First-principles data

Q: What does DFT-r2SCAN give for a neutral nitrogen-site vacancy (V(N)) in Ta2AlN3 [No. 194] (N-rich)?
A: The E_form is 4.8 eV.